{"formula": "InNi₂Ag₃", "sg": "P-6m2, no. 187", "case": "ε_biax = +2% in the (0001) plane", "xc": "WC", "D(E) averaged from about 0.2 eV below to about 0.2 eV above E_F [states/eV per atom]": 0.618}
{"formula": "ordered Sn₀.₂₅Ge₀.₆₂₅Si₀.₁₂₅", "sg": "R3m, no. 160", "case": "ε_biax = -1% in the (0001) plane", "xc": "DFT (LDA)", "D(E) averaged from about 0.2 eV below to about 0.2 eV above E_F [states/eV per atom]": 0.147}
{"formula": "Hg₃Ca₂Ge", "sg": "R-3m, no. 166", "xc": "PBE+D3(BJ)", "remark": "doubtful: the k-mesh, or the interpolation on it, may be too coarse", "D(E) averaged from about 0.2 eV below to about 0.2 eV above E_F [states/eV per atom]": 0.468}
{"formula": "molybdenum mononitride (MoN)", "sg": "P6₃/mmc, no. 194", "case": "ε_biax = -1.6% in the (0001) plane", "xc": "DFT-PBEsol", "D(E) averaged from about 0.2 eV below to about 0.2 eV above E_F [states/eV per atom]": 0.378, "strain energy per atom [meV/atom]": 11.96, "avg. in-plane stress (+ = tension) [GPa]": -12.64}
{"formula": "ordered IrGe₀.₅Si₀.₅", "sg": "P2₁, no. 4", "case": "biaxially strained by +1.5% in the (001) plane, cell otherwise fixed", "xc": "DFT-PBE", "remark": "doubtful", "D(E) averaged from about 0.2 eV below to about 0.2 eV above E_F [states/eV per atom]": 0.134}
{"formula": "rock-salt GeC", "sg": "Fm-3m", "xc": "GFN1-xTB (tight binding)", "D(E) averaged from about 0.2 eV below to about 0.2 eV above E_F [states/eV per atom]": 0.477, "average electron speed at the Fermi level [10⁵ m/s]": 5.472, "energy relative to the R3m phase [meV/atom]": 959.2}
{"formula": "Mo₂TiHfSi₄", "sg": "Pm, no. 6", "xc": "DFT-PBEsol", "D(E) averaged from about 0.2 eV below to about 0.2 eV above E_F [states/eV per atom]": 0.679}
{"formula": "NiTiSi₄", "sg": "Amm2, no. 38", "case": "at 8 GPa", "xc": "DFT (r2SCAN)", "D(E) averaged from about 0.2 eV below to about 0.2 eV above E_F [states/eV per atom]": 0.508}
{"formula": "ReZnS₄", "sg": "P2/m, no. 10", "xc": "DFT-PBEsol", "D(E) averaged from about 0.2 eV below to about 0.2 eV above E_F [states/eV per atom]": 0.463}
{"formula": "MoHfN₂", "sg": "P-6m2, no. 187", "case": "at 12 GPa", "xc": "DFT-PBEsol", "D(E) averaged from about 0.2 eV below to about 0.2 eV above E_F [states/eV per atom]": 0.274, "average electron speed at the Fermi level [10⁵ m/s]": 2.688}
{"formula": "Hf₃CN₂", "sg": "P-3m1, no. 164", "case": "+2% [0001] uniaxial strain, lateral dimensions fixed", "xc": "optB88-vdW", "D(E) averaged from about 0.2 eV below to about 0.2 eV above E_F [states/eV per atom]": 0.264}
{"formula": "RuHgP₂", "sg": "R3m, no. 160", "case": "at 3 GPa", "xc": "LAK", "D(E) averaged from about 0.2 eV below to about 0.2 eV above E_F [states/eV per atom]": 0.744, "average electron speed at the Fermi level [10⁵ m/s]": 3.910}